Calculated properties

bare Cu(111) vs. a-HfO₂ (6.7 OH/nm²), initial uptake of MoO2Cl2 after the inhibitor (dimethylamino)trimethylsilane (100 Pa; a layer with a one-molecule gap in each cell wherever it stays), under 10 Pa of precursor | transition-state theory on r2SCAN+rVV10 (no better than guessing on published processes) (remark: this method missed its lab check on sticking probabilities; first steps on ideal surfaces, not a film's selectivity; one patch of a glass that a learned potential made; this approach missed its lab check on selectivity) | orders of magnitude by which uptake on Cu(111) is faster than on HfO₂ at 250 °C -0.1